crystal, space group, case, functional, result
BaCoZnAl, R3m, +1.5% biaxial strain in the (11-20) plane, PBEsol+DMFT, largest long-lived d-shell local moment in the paramagnetic state 0.293 μB; maximum short-time (τ = 0) d-shell moment 1.360 μB; mass enhancement factor 1.345
tetragonal Fe5BPb2, I4/mcm, -, PBEsol+DMFT, largest long-lived d-shell local moment in the paramagnetic state 2.147 μB; maximum short-time (τ = 0) d-shell moment 2.501 μB; mass enhancement factor 4.359
tetragonal V3FeCo4, I4/mmm, at a pressure of 7.5 GPa, PBEsol+DMFT, largest long-lived d-shell local moment in the paramagnetic state 0.661 μB; maximum short-time (τ = 0) d-shell moment 1.881 μB; mass enhancement factor 1.533
cubic SrVO3, -, shear strain of +4.5% between the [110] and [001] directions, PBEsol+DMFT, largest long-lived d-shell local moment in the paramagnetic state 0.411 μB; maximum short-time (τ = 0) d-shell moment 1.577 μB; mass enhancement factor 1.642
monoclinic FeAu5, C2/m, -, PBEsol+DMFT, largest long-lived d-shell local moment in the paramagnetic state 2.782 μB; maximum short-time (τ = 0) d-shell moment 2.878 μB
tetragonal Ba3Ni2O6, I4/mmm, "(100) biaxial strain, ε = -0.8%", PBEsol+DMFT, largest long-lived d-shell local moment in the paramagnetic state 0.924 μB; maximum short-time (τ = 0) d-shell moment 1.475 μB; mass enhancement factor 2.758
tetragonal TiNbV2N4, P4/mmm, -, PBEsol+DMFT, largest long-lived d-shell local moment in the paramagnetic state 1.664 μB; maximum short-time (τ = 0) d-shell moment 2.271 μB
monoclinic Mn2Ru2PtNi3, C2/m, -, PBEsol+DMFT, largest long-lived d-shell local moment in the paramagnetic state 3.421 μB; maximum short-time (τ = 0) d-shell moment 3.611 μB
hexagonal MnO, P63mc, -, PBEsol+DMFT, largest long-lived d-shell local moment in the paramagnetic state 4.828 μB; maximum short-time (τ = 0) d-shell moment 4.845 μB
1T-Nb2CS2, P-3m1, shear strain of +1.5% between the [1-100] and [0001] directions, PBEsol+DMFT, largest long-lived d-shell local moment in the paramagnetic state 0.058 μB; maximum short-time (τ = 0) d-shell moment 1.661 μB; mass enhancement factor 1.046
hexagonal Fe2BC, P-6m2, -, PBEsol+DMFT, largest long-lived d-shell local moment in the paramagnetic state 0.275 μB; maximum short-time (τ = 0) d-shell moment 1.726 μB; mass enhancement factor 1.401
MoTa3Co7Cu, P3m1, -, PBEsol+DMFT, largest long-lived d-shell local moment in the paramagnetic state 0.377 μB; maximum short-time (τ = 0) d-shell moment 1.796 μB; mass enhancement factor 1.403